DFT results

According to DFT (LDA), CoFe2Pd (P4/mmm, tetragonal) (remark: without LO-TO splitting) has a highest-frequency Γ mode without LO–TO splitting of 288 cm⁻¹. According to revPBE, a free-standing 2D crystal of ordered GaTe0.5Se0.5 (+2% in-plane biaxial strain) (remark: doubtful) has an ionization energy of 5.54 eV.